Simulation summary

Calculations on the reaction O-Mo(NtBu)2(NMe2)* → O-MoH(NtBu)2* + MeN=CH2 (β-hydride elimination; following O-H* + Mo(NtBu)2(NMe2)2 → O-Mo(NtBu)2(NMe2)* + HNMe2; the grafted Mo is bonded to one O of the surface) on α-cristobalite SiO2(101) with 4.9 single Si-OH groups per nm² (slab model with a 1.63 nm² lateral cell) with transition-state theory on rev-vdW-DF2//r2SCAN+rVV10 (remark: not checked against measurements; the products lie above the transition state) yield a log10 of the rate constant of crossing the barrier in s⁻¹ (100 °C) of -14.8, a log10 of the rate constant of crossing the barrier in s⁻¹ (200 °C) of -9.0, a log10 of the rate constant of crossing the barrier in s⁻¹ (300 °C) of -5.2 and a log10 of the rate constant of crossing the barrier in s⁻¹ (400 °C) of -2.5.

Calculations on the etch step *RhF2 + *F → RhF3(g) (the Rh is an adatom, and takes F from the terrace) on Rh(111) at a terrace loading of 9.1 F/nm² (periodic surface cell, 0.99 nm² in area) with transition-state theory on rev-vdW-DF2//r2SCAN+rVV10 (remark: not checked against measurements; a higher saddle may lie on the way; its electronic state is in doubt; r2SCAN+rVV10's magnetism here may be an artefact; the products lie above the transition state) yield a log10 of the rate constant of crossing the barrier in s⁻¹ (25 °C) of 10.7, a log10 of the rate constant of crossing the barrier in s⁻¹ (250 °C) of 11.4 and a log10 of the rate constant of crossing the barrier in s⁻¹ (600 °C) of 11.8.